{"formula": "Rh_6 on clean GaN(10-10)", "case": "unreacted adsorbed state", "xc": "PBEsol", "remark": "the same calculation in r2SCAN+rVV10 missed its lab check; a larger cell may hold a lower, longer shape; the flat form isn't level", "energy of the heaped or upright form less the flat-lying form [eV]": 0.26}